DFT results

According to r2SCAN meta-GGA, orthorhombic As4HfNbTi4Zr2 [Amm2, #38] has a mean separation ⟨d⟩ between niobium and its 5 closest neighbors of 2.754 angstrom.